Simulation summary

Q: What does r2SCAN+rVV10 give for Hf(NEt2)4 adsorbed on amorphous SiO2 with 4.1 Si-CH3 per nm² (coverage 0.34 per nm², intact) (remark: one small patch, and a learned potential made the glass)?
A: The minimum nonbonded H(ads)···O(surf) distance is 2.42 Å, the largest change in d(Hf–N) from the free to the adsorbed molecule is 0.037 Å and the largest change in d(C–H) from the free to the adsorbed molecule is -0.010 Å.

Q: What does HSE give for an O vacancy in an O-enriched stack of amorphous Al2O3 between Mo(110) electrodes, 6.2 extra O per nm² (1.2 Å from the electrode's outer plane at interface 1, at a site bonded to 1 Al + 3 Mo, 8.9×10¹³ per cm²) (remark: one site in one model)?
A: The electrons donated by the defect to the electrode (Bader) is 1.09.

Q: What does r²SCAN give for the N_O defect in a-In-Ga-Zn-O with a cation ratio of In:Ga:Zn = 1:1:4 (charge -1, as a nitride ion, with N bonded to Ga at 1.89 Å, Zn at 1.99 Å, Zn at 2.06 Å, In at 2.10 Å) (remark: a learned potential made the glass)?
A: The highest harmonic vibrational frequency of the defect atoms (host fixed) is 673 cm-1 and the AIM charge q(N) of that atom is -1.54 e.

Task: estimate the r2SCAN+rVV10//rev-vdW-DF2 result for the reaction CH3CH2CH2CH2* → CH3CH2CH2CH* + H* on Si-terminated hexagonal MoSi2(10-11) (remark: not checked against measurements).
Answer: ΔrE for separately adsorbed species -0.12 eV

Q: What does rev-vdW-DF2 give for W substituting for one Mo atom at a depth of 1.4 Å in Mo(100) (remark: this method missed its lab check on pure metals)?
A: The E_sub (W replacing Mo, solid W and Mo as references) is 0.03 eV and the E_seg (vs. equivalent site 4.6 Å deep, negative when this site is preferred) is 0.01 eV.

Task: estimate the r2SCAN ΔSCF on r2SCAN+rVV10 geometries result for an N atom (in C8H25N4Sn; bonded to 2 C and Sn, and to Ga of the surface) of reacted Sn(NMe2)4 (turned into C8H25N4Sn (with H from the slab, on Ga and O)) on amorphous InGaZnO4 with 6.9 OH groups/nm² (coverage 0.86 per nm²) (remark: its lab check passed, but had no case like this; one small patch, and a learned potential made the glass; the surface is metastable, as it has a lower form; other products may be lower).
Answer: N 1s core-level binding energy (CLBE, from the surface's pre-adsorption vacuum level, aligned to one measured peak) 403.96 eV

Task: estimate the optB88-vdW//rev-vdW-DF2 result for the reaction COH* → CO* + H* on Al/Ni-terminated NiAl(110) (remark: the same calculation in rev-vdW-DF2 missed its lab check).
Answer: forward activation barrier from the adsorbed reactant 0.98 eV

Task: estimate the r²SCAN result for cleavage on the (11-20) plane of GaN (P63mc) (wurtzite structure) (remark: this method missed its lab check; leaves out plastic flow and lattice trapping).
Answer: Griffith K_Ic for the least tough crack-front direction 1.08 MPa m^0.5 and mode I critical stress intensity factor from the Griffith criterion, maximized over crack-front directions 1.10 MPa m^0.5

Task: estimate the optB88-vdW on rev-vdW-DF2 geometries result for an ordered monolayer of the carboxylic acid C13H26O2 (R-COOH → RCOO* + H*, R = dodecyl, H* on a surface anion) on pristine α-Al2O3(0001) (3.41 molecules per nm², 2 per cell) (remark: this kind of calculation missed its lab check; such changes were mostly too negative).
Answer: work function change upon coating (vacuum level shift, no band bending) -0.81 eV

Q: What does DD-PBE0 on r2SCAN geometries give for an Al atom inserted into amorphous HfSiO4 (mean over cells' lowest sites) (remark: not checked against measurements; a learned potential made the glass; a charge between them is left out, as it didn't stay on the guest)?
A: The (3+/+) charge transition level above the VBM is 5.11 eV.

Task: estimate the r2SCAN+rVV10 result for an individual Ir ad-atom on Ir(111) whose topmost layer has one in four atoms replaced by Zn (remark: the added element's arrangement is assumed).
Answer: exchange-reaction energy with a surface atom -2.068 eV

Task: estimate the r²SCAN result for an O atom (bonded to 1 In and 3 Zn; 2.50 Å from the defect) at interstitial H (charge -1; as H on metal; nearest metals Zn at 1.6 Å, Zn at 1.7 Å, Zn at 2.6 Å, Zn at 2.6 Å and Zn at 2.8 Å) in indium zinc oxide (amorphous, 1 In per 3 Zn) (remark: such values missed their lab check; a learned potential made the glass; usually not the lowest form at this charge; includes a lasting rearrangement of the glass).
Answer: ¹⁷O C_Q -2.67 MHz and quadrupolar asymmetry 0.43

Q: What does r²SCAN give for an O vacancy holding one H in amorphous Ga-Zn oxide (Ga:Zn = 1:5) (charge -1, with H bonded to Zn at 1.56 Å, Zn at 1.74 Å, and 2.72 Å from the nearest O) (remark: a learned potential made the glass; this method's wavenumbers just missed their lab check)?
A: The largest harmonic wavenumber of the hydrogen vibrations is 1776 cm-1 and the net charge on H by Bader partitioning is -0.41 e.

Q: What does ωB97M-V//ωB97X-D3(BJ) give for the gas-phase ion-pair formation e⁻ + WCl2Br3 → WClBr3⁺ + Cl⁻ + e⁻ (remark: not checked against measurements)?
A: The thermodynamic energy threshold E_thr at 0 K is 7.03 eV.

Task: estimate the optB88-vdW//rev-vdW-DF2 result for acac loss from adsorbed SiClOC(CH3)(CHC(CH3)(O)), giving acac* + SiCl*, on Co/Si-terminated CoSi(100) (acac: acetylacetonate) (remark: the same calculation in rev-vdW-DF2 missed its lab check; the saddle has no imaginary mode on a rigid slab).
Answer: forward activation barrier from the adsorbed reactant 0.63 eV

Q: What does LAK on r2SCAN geometries give for an O atom (bonded to 3 In at 2.08 to 2.11 Å) in amorphous mixed oxide of indium, gallium and zinc in the atomic proportions 10:1:1 (defect-free, quenched sample 4) (remark: such values missed their lab check; a learned potential made the glass)?
A: The ¹⁷O C_Q is 4.48 MHz.

Task: estimate the scalar-relativistic PBE0 result for a pair of neutral Pd and Ta atoms in vacuum (lowest electronic state found, relative to the separate atoms) (remark: not checked against measurements; lacks spin-orbit coupling, which matters here).
Answer: E_int at R = 1.8 Å 1.222 eV, E_int at R = 2 Å -1.670 eV and E_int at R = 2.2 Å -2.508 eV

Task: estimate the PW6B95-D3(BJ)//ωB97X-D3(BJ) result for the gas-phase ligand exchange Mo((CH3)3CN)2(N(CH3)2)2 + Si2H6 → MoH((CH3)3CN)2(N(CH3)2) + CH3N(CH3)SiH2SiH3 (remark: not checked against measurements).
Answer: ΔrH(298 K) 16.4 kJ mol⁻¹

Q: What does r2SCAN + Boltzmann transport with a constant mean free path give for YZnAl (P63/mmc) (r2SCAN structure) (remark: this method missed its lab check; the bands' parts of the mean Hall coefficient nearly cancel, so unequal scattering could change even its sign)?
A: The normal Hall coefficient at 295 K (low field along a, negative for n-type conduction) is 2.33 ×10⁻¹⁰ m³/C, the ordinary Hall coefficient R0 in the low-field limit (T = 295 K, H ∥ c, negative for electrons) is 1.07 ×10⁻¹⁰ m³/C and the low-field ordinary Hall constant at 295 K, averaged over field directions (positive if hole-like) is 1.91 ×10⁻¹⁰ m³/C.

Task: estimate the optB88-vdW//rev-vdW-DF2 result for the elementary step Ti(NH2)Cl4* + H* → Ti(NH2)Cl3* + HCl* on N/Ti-terminated TiN(100) (remark: the same calculation in rev-vdW-DF2 missed its lab check; only an estimate, as no saddle converged; a reactant or product has no intact minimum).
Answer: activation energy Ea (reference: reactants adsorbed separately) 1.69 eV

Task: estimate the r²SCAN result for H interstitial at the (112) coherent twin boundary in tantalum metal (Ta) (Im-3m) (after sliding sideways from the ideal structure).
Answer: Bader charge of H at the lowest-energy site in the fault -0.74 e, d_min(H–X) at the minimum-energy site in the fault, X = any neighbouring atom 1.92 Å, QTAIM charge of H at a site remote from the fault -0.73 e, shortest bond length of H in the bulk-like region away from the fault 1.896 Å and V_rel (far from the fault) 2.7 Å^3

Q: What does r2SCAN+rVV10 give for the reaction PH2C(CH3)3(g) → PHC(CH3)3* + H* (dissociative adsorption) at two bonded surface atoms (bare Si and bare Si) on otherwise hydrogen-covered silicon (110) surface (1.25 nm² cell) (remark: not checked against measurements)?
A: The E_ads of the unreacted molecule (negative = bound) is -1.57 eV and the E(product) − E(separated reactants) is -2.19 eV.

Task: estimate the PBE0-D3(BJ)//ωB97X-D3(BJ) result for the gas-phase DI channel e⁻ + C2H5Cl → 2e⁻ + C2H5⁺ + Cl (parent molecule: chloroethane).
Answer: thermodynamic energy threshold E_thr at 0 K 11.70 eV

Q: What does RPBE ΔSCF on r2SCAN+rVV10 geometries give for a C atom (in C2H5O; bonded to 3 H and C) of reacted Si(OEt)4 (split into C6H15O3Si (on W) and C2H5O (on W)) on bare W(110) (coverage 0.88 per nm²) (remark: its lab check passed, but had no case like this; other products may be lower)?
A: The C 1s core-level binding energy relative to EF (calibrated against one experimental peak) is 285.01 eV.